{"formula": "CdMnSe2", "sg": "Cm, No. 8", "case": "S_Se defect (next to 3 Cd and 1 Mn), sublattice concentration 1/16", "xc": "PET-OMat-S (machine-learned potential)", "substitution energy E_sub [eV]": -0.13}
{"formula": "delta-MoN", "sg": "P6_3mc, No. 186", "case": "W_Mo defect (site 2 of 2), sublattice concentration 1/16", "xc": "GGA-PBEsol", "substitution energy E_sub [eV]": 0.37}
{"formula": "ThWB4", "sg": "Cmmm, No. 65", "case": "Mo_W defect, sublattice concentration 1/4", "xc": "r²SCAN", "substitution energy E_sub [eV]": -0.27}
{"formula": "GeSc2Se2Te2", "sg": "R3m, No. 160", "case": "P_Se defect (3-fold site), sublattice concentration 1/8", "xc": "LDA", "remark": "doubtful: it includes the strain energy of another functional's geometry", "substitution energy E_sub [eV]": 1.61}
{"formula": "MgLaGa", "sg": "P31m, No. 157", "case": "Li_Mg defect, sublattice concentration 1/9", "xc": "PET-OMat-S (machine-learned potential)", "substitution energy E_sub [eV]": 0.18}
{"formula": "MgZnSiO4", "sg": "Imma, No. 74", "case": "In_Si defect, sublattice concentration 1/8", "xc": "r²SCAN", "substitution energy E_sub [eV]": 4.50}
{"formula": "BaPbSn2O6", "sg": "I-42m, No. 121", "case": "Sc_Sn defect, sublattice concentration 1/6", "xc": "vdW-DF-C09", "remark": "doubtful: it includes the strain energy of another functional's geometry", "substitution energy E_sub [eV]": -4.28}
{"formula": "Sc2ZrAs2S2", "sg": "Pmmm, No. 47", "case": "Se_S defect (next to 2 Sc and 2 Zr), sublattice concentration 1/8", "xc": "MACE-MPA-0 (machine-learned potential)", "substitution energy E_sub [eV]": 0.19}
{"formula": "Te", "sg": "P3121", "case": "Br substituting for Te, 1 in 27", "xc": "PBEsol+D3(BJ)", "remark": "doubtful: it includes the strain energy of another functional's geometry", "substitution energy E_sub [eV]": -0.34}
{"formula": "Sc2InN3", "sg": "Immm, No. 71", "case": "O_N defect (site 1 of 2), sublattice concentration 1/15", "xc": "GGA-PBEsol", "substitution energy E_sub [eV]": -2.39}
{"formula": "TaMoSe3Te", "sg": "P3m1", "case": "I substituting for Te, 1 in 4", "xc": "PBE+D3(BJ)", "substitution energy E_sub [eV]": -0.69}
{"formula": "HfWO4", "sg": "Cmmm, No. 65", "case": "Mo_W defect, sublattice concentration 1/4", "xc": "GGA-PBEsol", "substitution energy E_sub [eV]": -0.75}
{"formula": "MgZn3O4", "sg": "R-3m, No. 166", "case": "N_O defect (next to 6 Zn), sublattice concentration 1/16", "xc": "SevenNet-l3i5+D3(BJ) (machine-learned potential)", "substitution energy E_sub [eV]": 3.77}
{"formula": "WMoO6", "sg": "P4/nmm, No. 129", "case": "Ta_Mo defect, sublattice concentration 1/4", "xc": "PET-OMAD-S (machine-learned potential)", "substitution energy E_sub [eV]": -1.77}
{"formula": "SnGeS4", "sg": "I4_1/a, No. 88", "case": "Al_Ge defect, sublattice concentration 1/10", "xc": "r²SCAN", "remark": "doubtful: it includes the strain energy of another functional's geometry", "substitution energy E_sub [eV]": -1.19}
{"formula": "moissanite-6H (SiC)", "case": "Sb_Si defect (site 2 of 3), sublattice concentration 1/24", "xc": "SevenNet-0 (machine-learned potential)", "substitution energy E_sub [eV]": 3.51}